Formula & Space group & Method & Result \\
\hline
MgPd2Si & Pnma & r2SCAN & ρλ along the worst axis 17.0 ×10⁻¹⁶ Ω m² \\
monoclinic MoScEu2O6 & P21/c, No. 14 & r²SCAN+U & ρλ along the worst axis 146 ×10⁻¹⁶ Ω m²; current spin polarization 100 % \\
trigonal Pd12La2As7 & P-3, No. 147 & r2SCAN & ρλ along the worst axis 36.0 ×10⁻¹⁶ Ω m² \\
TiPd2Au3 & P21/m & r2SCAN & ρλ along the worst axis 31.3 ×10⁻¹⁶ Ω m² \\
Y5Ga2Sn & I4/mcm & r2SCAN & ρλ along the worst axis 42.6 ×10⁻¹⁶ Ω m²; current spin polarization 12 % \\
monoclinic Pd4Ni3Ta2 & C2/m, No. 12 & r2SCAN & ρλ along the worst axis 23.3 ×10⁻¹⁶ Ω m² \\
Mg2Pd4BiSb & R-3m & r2SCAN & ρλ along the worst axis 13.7 ×10⁻¹⁶ Ω m² \\
trigonal InHf3CN & P-3m1, No. 164 & r2SCAN & ρλ along the worst axis 105 ×10⁻¹⁶ Ω m² \\